When the (130) face of GaMgF5 [C2221] (outermost layer F, subsurface F and Ga) is calculated with r2SCAN meta-GGA, the change in distance of the outermost F atoms from the slab midplane on relaxation is 0.45 Å.
When the (100) face of Al2GeO4F2 [Pnma] (outermost layer half a plane of O2F4, subsurface 2 Al) is calculated with r2SCAN meta-GGA, the change in distance of the outermost O atoms from the slab midplane on relaxation is -0.12 Å.
We ran r2SCAN meta-GGA on the (001) face of MnLaN2 [Pmmn] (outermost layer N, subsurface La) and found that its change in distance of the outermost N atoms from the slab midplane on relaxation is -0.05 Å.
We ran r2SCAN+rVV10 on the (011) surface of Ba3TaAs3O [Pnma] (ending in BaAs over BaAs and TaO) and found that its change in distance of the outermost Ba atoms from the slab midplane on relaxation is -0.28 Å and its change in distance of the outermost As atoms from the slab midplane on relaxation is 0.02 Å.
We ran r2SCAN meta-GGA on the (021) surface of Ca3SiN3F [C2/c] (ending in half a plane of Ca2N2 over Ca) and found that its change in distance of the outermost N atoms from the slab midplane on relaxation is -0.01 Å and its change in distance of the outermost Ca atoms from the slab midplane on relaxation is -0.01 Å.
When the (001) face of AgBa2TeO6 [I4/m] (outermost layer half a plane of Ba, subsurface O) is calculated with r2SCAN meta-GGA, the change in distance of the outermost Ba atoms from the slab midplane on relaxation is -0.48 Å.
When the (001) surface of CuIr2O6 [P42/mnm] (ending in half a plane of CuO2 over IrO2) is calculated with r2SCAN meta-GGA, the change in distance of the outermost O atoms from the slab midplane on relaxation is -0.11 Å and the change in distance of the outermost Cu atoms from the slab midplane on relaxation is -0.14 Å.
We ran r2SCAN meta-GGA on the (10-11) face of Sc2GeS [R-3m] (outermost layer half a plane of Ge, subsurface Sc) and found that its change in distance of the outermost Ge atoms from the slab midplane on relaxation is -1.04 Å.
When the (20-1) face of gadolinium oxyorthosilicate [C2/c] (outermost layer O, subsurface O) is calculated with r2SCAN meta-GGA, the change in distance of the outermost O atoms from the slab midplane on relaxation is -0.46 Å.
We ran r2SCAN meta-GGA on the (010) face of In4PdSr [Cmcm] (outermost layer half a plane of In, subsurface In) and found that its change in distance of the outermost In atoms from the slab midplane on relaxation is -0.23 Å.
When the (001) surface of CoRu [Pmma] (ending in Co over Ru) is calculated with r2SCAN meta-GGA, the change in distance of the outermost Co atoms from the slab midplane on relaxation is -0.09 Å.
We ran r2SCAN meta-GGA on the (100) face of AuCu4Dy [F-43m] (outermost layer half a plane of Au, subsurface 2 Cu) and found that its change in distance of the outermost Au atoms from the slab midplane on relaxation is -0.33 Å.
We ran r2SCAN+rVV10 on the (130) face of nickel phosphorus triselenide [C2/m] (outermost layer 2 Se, subsurface Se) and found that its change in distance of the outermost Se atoms from the slab midplane on relaxation is 0.00 Å.
When the (010) face of Sc2Se2S [C2/m] (outermost layer ScSe2, subsurface Sc2S2) is calculated with r2SCAN meta-GGA, the change in distance of the outermost Sc atoms from the slab midplane on relaxation is -0.29 Å and the change in distance of the outermost Se atoms from the slab midplane on relaxation is 0.07 Å.
When the (110) surface of double perovskite Ba2MnMoO6 [Fm-3m] (ending in 2 O over Ba2MnMoO2) is calculated with r2SCAN+U, the change in distance of the outermost O atoms from the slab midplane on relaxation is -0.12 Å.
When the (100) face of IrGaO4 [I41md] (outermost layer O, subsurface GaIrO2) is calculated with r2SCAN meta-GGA, the change in distance of the outermost O atoms from the slab midplane on relaxation is 0.04 Å.
We ran r2SCAN+U on the (001) face of V6Fe4Ca3O24 [P-1] (outermost layer FeO2, subsurface V) and found that its change in distance of the outermost Fe atoms from the slab midplane on relaxation is -0.40 Å.
We ran r2SCAN meta-GGA on the (411) face of AgTbAs2 [Pnma] (outermost layer As, subsurface As and Tb2Ag2As2) and found that its change in distance of the outermost As atoms from the slab midplane on relaxation is 0.14 Å.
We ran r2SCAN meta-GGA on the (10-11) surface of Sr2LaMg9 [R-3m] (ending in half a plane of La over Mg) and found that its change in distance of the outermost La atoms from the slab midplane on relaxation is -0.58 Å.
When the (001) surface of C14H16Ag2F6N6O8S2 [C2/m] (ending in O over 2 H) is calculated with r2SCAN+rVV10, the change in distance of the outermost O atoms from the slab midplane on relaxation is -0.21 Å.
We ran r2SCAN+rVV10 on the (001) face of BeCu2SiTe4 [I-42m] (outermost layer half a plane of Cu, subsurface 2 Te) and found that its change in distance of the outermost Cu atoms from the slab midplane on relaxation is -1.07 Å.
We ran r2SCAN+U on the (111) face of MnNaK2O4 [Fddd] (outermost layer O, subsurface K and MnO) and found that its change in distance of the outermost O atoms from the slab midplane on relaxation is -0.19 Å.
When the (100) surface of V6Ni16Si7 [Fm-3m] (ending in half a plane of Si over V) is calculated with r2SCAN meta-GGA, the change in distance of the outermost Si atoms from the slab midplane on relaxation is -0.34 Å.
When the (010) face of Sn3AuSr3 [C2/m] (outermost layer Sn3AuSr3, subsurface Sn3AuSr3) is calculated with r2SCAN meta-GGA, the change in distance of the outermost Sn atoms from the slab midplane on relaxation is 0.05 Å and the change in distance of the outermost Au atoms from the slab midplane on relaxation is -0.38 Å.